We ran rev-vdW-DF2 on TiS2 in P63/mmc and found that its electronic DOS in a window of about ±0.4 eV centered on the Fermi energy is 0.490 states/eV per atom.

When Nb2IrPtSi2 in P21/c (2 + 2 superlattice) is calculated with GGA-PBEsol, the electronic DOS in a window of about ±0.4 eV centered on the Fermi energy is 0.475 states/eV per atom, the G_VRH is 118.2 GPa, the modulus of elasticity (Hill average) is 306.5 GPa, the polycrystalline Poisson's ratio ν (Hill average) is 0.296, the longitudinal sound velocity vl (polycrystalline) is 5.883 km/s and the polycrystalline transverse sound velocity is 3.167 km/s.

When Cd₃La in #225 is calculated with r²SCAN, the electronic DOS in a window of about ±0.4 eV centered on the Fermi energy is 0.375 states/eV per atom.

When Tl₂Zn₄NbTa in #123 (superlattice with a 1 + 1 repeat) is calculated with MGGAC, the electronic DOS in a window of about ±0.4 eV centered on the Fermi energy is 0.262 states/eV per atom.

When GaAlTi₄O₂ in #187 (superlattice with a 1 + 1 repeat) is calculated with HSE, the electronic DOS in a window of about ±0.4 eV centered on the Fermi energy is 0.480 states/eV per atom.

When Sn₂Hf₂S₇Te in #8 is calculated with r2SCAN+D3(BJ), the electronic DOS in a window of about ±0.4 eV centered on the Fermi energy is 0.101 states/eV per atom.

We ran rev-vdW-DF2 on HfZrSe2Te2 in P3m1 (1 + 1 superlattice) and found that its electronic DOS in a window of about ±0.4 eV centered on the Fermi energy is 0.264 states/eV per atom.

We ran optB88-vdW on Al₂Co₂Ru₂NbTa in #115 (superlattice with a 1 + 1 repeat) and found that its electronic DOS in a window of about ±0.4 eV centered on the Fermi energy is 0.652 states/eV per atom, its near-EF spin polarization is 35.22 % and its largest atomic spin magnetic moment is 0.749 Bohr magnetons.

We ran r²SCAN on tetragonal germanium phosphide in #107 and found that its electronic DOS in a window of about ±0.4 eV centered on the Fermi energy is 0.196 states/eV per atom.

We ran r²SCAN on In₂Cu₂Au₂NiCo in #115 (superlattice with a 1 + 1 repeat) (remark: not the ground state) and found that its electronic DOS in a window of about ±0.4 eV centered on the Fermi energy is 0.378 states/eV per atom, its near-EF spin polarization is -8.35 % and its largest atomic spin magnetic moment is 1.847 Bohr magnetons.

We ran optB86b-vdW on Nb₄ScZrHf₂ in #35 (superlattice with a 2 + 2 repeat) and found that its electronic DOS in a window of about ±0.4 eV centered on the Fermi energy is 1.498 states/eV per atom.

We ran optB88-vdW on Pd₄YCaSi₂P₂ in #99 (superlattice with a 1 + 1 repeat) (remark: doubtful: the k-mesh, or the interpolation on it, may be too coarse) and found that its electronic DOS in a window of about ±0.4 eV centered on the Fermi energy is 0.422 states/eV per atom.

We ran LDA (VWN) on GaAlFe₆ in #123 (superlattice with a 1 + 1 repeat) and found that its electronic DOS in a window of about ±0.4 eV centered on the Fermi energy is 1.111 states/eV per atom, its near-EF spin polarization is -11.50 % and its largest atomic spin magnetic moment is 2.340 Bohr magnetons.

When SnHgSr₂ in #123 is calculated with WC, the electronic DOS in a window of about ±0.4 eV centered on the Fermi energy is 0.448 states/eV per atom.

We ran HSE on Zr₃Hf₃Ge₂N in #162 (superlattice with a 2 + 2 repeat) and found that its electronic DOS in a window of about ±0.4 eV centered on the Fermi energy is 0.562 states/eV per atom.

We ran r²SCAN on Co₈RhIr in #11 (superlattice with a 2 + 2 repeat) and found that its electronic DOS in a window of about ±0.4 eV centered on the Fermi energy is 0.897 states/eV per atom, its near-EF spin polarization is -61.76 % and its largest atomic spin magnetic moment is 1.942 Bohr magnetons.

When Co₂IrMo in #38 is calculated with GGA-PBEsol, the electronic DOS in a window of about ±0.4 eV centered on the Fermi energy is 0.872 states/eV per atom, the near-EF spin polarization is 2.08 % and the largest atomic spin magnetic moment is 0.529 Bohr magnetons.

When SnTi₆GeN₂ in #38 (superlattice with a 1 + 1 repeat) is calculated with HISS+SOC, the electronic DOS in a window of about ±0.4 eV centered on the Fermi energy is 0.418 states/eV per atom.

We ran WC on InCo₂Cr Heusler alloy and found that its electronic DOS in a window of about ±0.4 eV centered on the Fermi energy is 1.163 states/eV per atom, its near-EF spin polarization is 65.12 %, its largest atomic spin magnetic moment is 1.706 Bohr magnetons, its magneto-crystalline anisotropy energy per atom (positive values indicate an easy axis) is 0.000 meV atom⁻¹, its uniaxial magnetocrystalline anisotropy constant Ku (positive for easy axis) is 0.000 MJ/m³ and its μ_orb of the most magnetic element is 0.009 Bohr magnetons.

When CdCo₂Nd in #51 is calculated with GGA-PBEsol (remark: doubtful: the run may have ended in a false, metastable or unconverged electronic or spin state), the electronic DOS in a window of about ±0.4 eV centered on the Fermi energy is 2.497 states/eV per atom and the near-EF spin polarization is 40.45 %.

When GaAlTe₂ in #129 (superlattice with a 4 + 4 repeat) is calculated with LDA, the electronic DOS in a window of about ±0.4 eV centered on the Fermi energy is 0.421 states/eV per atom.

We ran BEEF-vdW on IrCo₃TaNb in #160 and found that its electronic DOS in a window of about ±0.4 eV centered on the Fermi energy is 1.337 states/eV per atom, its near-EF spin polarization is -21.83 % and its largest atomic spin magnetic moment is 0.963 Bohr magnetons.

When WVLa₂N₄ in #47 (superlattice with a 3 + 3 repeat) is calculated with r²SCAN, the electronic DOS in a window of about ±0.4 eV centered on the Fermi energy is 0.349 states/eV per atom.

When Pt₄CaSrSb₄ in #99 (superlattice with a 1 + 1 repeat) is calculated with MS-PBEl, the electronic DOS in a window of about ±0.4 eV centered on the Fermi energy is 0.466 states/eV per atom.

When C11b Ni₂Ta is calculated with MS2, the electronic DOS in a window of about ±0.4 eV centered on the Fermi energy is 0.486 states/eV per atom.

We ran GGA-PBEsol on V₈WMo in #83 (superlattice with a 1 + 1 repeat) and found that its electronic DOS in a window of about ±0.4 eV centered on the Fermi energy is 1.339 states/eV per atom.

When Zr₂TeSe in #14 (superlattice with a 2 + 2 repeat) is calculated with LAK, the electronic DOS in a window of about ±0.4 eV centered on the Fermi energy is 0.397 states/eV per atom.

When TaTiCN in #12 is calculated with r²SCAN, the electronic DOS in a window of about ±0.4 eV centered on the Fermi energy is 0.359 states/eV per atom.

We ran WC on scandium monotelluride (ScTe) in #194 and found that its electronic DOS in a window of about ±0.4 eV centered on the Fermi energy is 0.693 states/eV per atom.

When PtCo4 in I4/m is calculated with SOGGA, the electronic DOS in a window of about ±0.4 eV centered on the Fermi energy is 1.153 states/eV per atom, the near-EF spin polarization is -55.49 % and the largest atomic spin magnetic moment is 1.677 Bohr magnetons.

When Pd₄Pt₄WMo in #10 (superlattice with a 1 + 1 repeat) is calculated with GGA-PBEsol, the electronic DOS in a window of about ±0.4 eV centered on the Fermi energy is 0.774 states/eV per atom.

When ZnPdPtSc in #119 is calculated with vdW-DF-cx, the electronic DOS in a window of about ±0.4 eV centered on the Fermi energy is 0.411 states/eV per atom.